We ran PET-OMat-S (machine-learned potential) on 1T-PdSe2 [P-3m1] (+1% uniaxial strain along [1-100]) and found that its energy relative to the unstrained cell is 0.496 meV/atom and its uniaxial stress, positive in tension is 0.828 GPa.

When AgNi$_{2}$VS$_{4}$ [P$\bar{4}$2m] (+1% (001) biaxial strain) is calculated with MACE-MPA-0 (machine-learned potential), the energy relative to the unstrained cell is 0.961 meV/atom and the mean in-plane stress, positive in tension is 0.735 GPa.

We ran PET-OMAD-S (machine-learned potential) on Li$_{12}$As$_{2}$BiP [Imm2] (-3.6% [010] uniaxial strain, lateral dimensions fixed) and found that its energy relative to the unstrained cell is 6.492 meV/atom and its uniaxial stress, positive in tension is -3.670 GPa.

We ran SevenNet-0 (machine-learned potential) on Hf$_{4}$MoSi$_{3}$ [I4/mcm] (-0.8% (110) biaxial strain) and found that its energy relative to the unstrained cell is 1.587 meV/atom and its mean in-plane stress, positive in tension is -1.842 GPa.

When CoIn$_{6}$ [P4/mmm] (+2% [100] uniaxial strain, lateral dimensions fixed) is calculated with PET-OMat-S (machine-learned potential), the energy relative to the unstrained cell is 1.892 meV/atom and the uniaxial stress, positive in tension is 1.264 GPa.

When SrCu$_{2}$O$_{2}$ [I4$_{1}$/amd] (+1% (100) biaxial strain) is calculated with MACE-MPA-0 (machine-learned potential), the energy relative to the unstrained cell is 1.408 meV/atom and the mean in-plane stress, positive in tension is 1.459 GPa.

We ran EAM (force field) on Ta$_{2}$W$_{3}$Mo$_{2}$ [R$\bar{3}$m] (+1% (0001) biaxial strain) and found that its energy relative to the unstrained cell is 4.575 meV/atom and its mean in-plane stress, positive in tension is 4.447 GPa.

We ran HSE12s+SOC on TiIr [P4/mmm] (-0.8% uniaxial strain along [001]) (remark: doubtful) and found that its energy relative to the unstrained cell is 1.024 meV/atom.

We ran CHGNet 0.3.0 (machine-learned potential) on Ti$_{2}$W$_{10}$Al$_{3}$Cu [Fmm2] (+4.5% (001) biaxial strain) and found that its energy relative to the unstrained cell is 74.54 meV/atom and its mean in-plane stress, positive in tension is 16.00 GPa.

When Ga$_{5}$Al$_{3}$Se$_{7}$S [P3m1] (+1.5% [11$\bar{2}$0]/[0001] shear strain) is calculated with PET-OMat-S+D3(BJ) (machine-learned potential), the energy relative to the unstrained cell is 0.135 meV/atom and the shear stress is 0.124 GPa.

We ran WC on PtZn7 [Fm-3m] (+1.5% biaxial strain in the (110) plane, other dimensions held) (remark: doubtful) and found that its energy relative to the unstrained cell is 4.489 meV/atom.

When TiNb$_{15}$ [Pm$\bar{3}$m] (+1.6% (110) biaxial strain) is calculated with PET-OMAD-S (machine-learned potential), the energy relative to the unstrained cell is 2.569 meV/atom and the mean in-plane stress, positive in tension is 1.516 GPa.